Within r2SCAN, ScRh4Ge6 (space group I-42m) is found to have an elastic constant C$_{11}$ of 250 GPa, an elastic constant C$_{12}$ of 93.7 GPa, an elastic constant C$_{13}$ of 102 GPa, an elastic constant C$_{33}$ of 255 GPa, an elastic constant C$_{44}$ of 66.0 GPa and an elastic constant C$_{66}$ of 32.5 GPa.

In$_{2}$SiS$_{3}$ (space group P$\bar{1}$) was studied in r2SCAN+rVV10, where its elastic constant C$_{44}$ equals 8.3 GPa, its elastic constant C$_{55}$ equals 11.2 GPa, its elastic constant C$_{66}$ equals 4.0 GPa, its elastic constant C$_{14}$ equals -0.7 GPa, its elastic constant C$_{15}$ equals -9.1 GPa and its elastic constant C$_{16}$ equals 2.2 GPa.

MgSr$_{3}$Ba$_{6}$ (space group P2$_{1}$/m) was studied in r2SCAN, where its elastic constant C$_{44}$ equals 5.1 GPa, its elastic constant C$_{55}$ equals 4.2 GPa, its elastic constant C$_{66}$ equals 5.3 GPa, its elastic constant C$_{15}$ equals -0.6 GPa, its elastic constant C$_{25}$ equals 0.0 GPa and its elastic constant C$_{35}$ equals 0.0 GPa.

Within r2SCAN, Ga$_{7}$Ba (space group C2/m) (remark: elastically unstable) is found to have an elastic constant C$_{46}$ of -4.4 GPa.

Within r2SCAN, ScY$_{4}$Se$_{5}$ (space group I4/m) is found to have an elastic constant C$_{16}$ of 33.1 GPa.

Within r2SCAN, Pt$_{2}$BaSb$_{2}$ (space group C2/m) is found to have an elastic constant C$_{46}$ of 19.5 GPa.

Mg$_{3}$Ca (space group Fm$\bar{3}$m) was studied in r2SCAN, where its elastic constant C$_{11}$ equals 43.9 GPa, its elastic constant C$_{12}$ equals 26.5 GPa and its elastic constant C$_{44}$ equals 32.4 GPa.

Within r2SCAN, Ni$_{2}$CoLa (space group R$\bar{3}$m) is found to have an elastic constant C$_{11}$ of 182 GPa, an elastic constant C$_{12}$ of 66.6 GPa, an elastic constant C$_{13}$ of 60.7 GPa, an elastic constant C$_{33}$ of 146 GPa, an elastic constant C$_{44}$ of 8.9 GPa and an elastic constant C$_{14}$ of 6.7 GPa.